DFT results

ZrHfCN (space group R3m), Ti substitutional on Hf, substituted fraction x = 1/7 | r2SCAN+SOC | density of states N(E) averaged over approximately EF ± 0.4 eV: 0.240 states/eV per atom
Sn2Cu3Au3 (space group Amm2) | DFT (r2SCAN) | density of states N(E) averaged over approximately EF ± 0.4 eV: 0.274 states/eV per atom
MoWSeTe3 (space group P3m1), Bi substitutional on W, substituted fraction x = 1/4 | LAK (remark: doubtful: it includes the strain energy of another functional's geometry) | substitution energy E_sub: 3.70 eV
ZrHfO4 (space group Cmmm), (0 1 0)-oriented surface, thickness t = 13.8 Å | HSE06@PBE | computed minimum direct energy gap: 5.535 eV
AlSc2N3 (space group P-3m1), (10-10)-oriented surface, thickness t = 8.1 Å | DFT-PBE | mean distance to the closest neighbouring atom: 2.007 Å | height difference between the highest and lowest nuclei in the film: 6.771 Å | smallest interatomic separation: 1.893 Å
δ-CsPbI3 (space group Pnma), (010) surface, 9.5 Å film | DFT (r2SCAN) (remark: doubtful: it includes the strain energy of another functional's geometry) | surface formation energy: 0.17 J/m²
Li4CoCuIn2 (space group R3m), Ni substituting for Li (next to 1 Co, 3 Cu and 4 Li), 1 in 16 | DFT-PBEsol | unit cell dimension a: 4.324 Å | cell parameter along the c axis: 21.36 Å | average distance from the dopant site to its 8 nearest neighbors: 2.578 Å | change in cell volume per atom: -1.634 %
MgGeSi2O6 (space group R3) | MS2 (remark: doubtful: it includes the strain energy of another functional's geometry) | E_f: -2.27 eV/atom
LiO (space group P-62m), neutral vacancy on the Li sublattice (site 1 of 2), supercell size: 36 atoms, chemical potential limit: Li-rich | DFT-PBE (remark: doubtful: it includes the strain energy of another functional's geometry) | formation enthalpy: 3.10 eV
Ga3In2BN6 (space group P-6) | rev-vdW-DF2 | E_f: -0.03 eV/atom
ScGaN2 (space group P-4m2), neutral vacancy on the N sublattice, supercell size: 32 atoms, reference: pure elements | SevenNet-0 (machine-learned potential) | formation enthalpy: 3.38 eV
HfTi3CN3 (space group R3m), neutral Ti on the Hf site, calculated in a cell of 32 atoms | DFT-PBE | average outward breathing displacement of the defect's nearest neighbours: -0.044 Å | displacement d_max of the most displaced host atom: 0.046 Å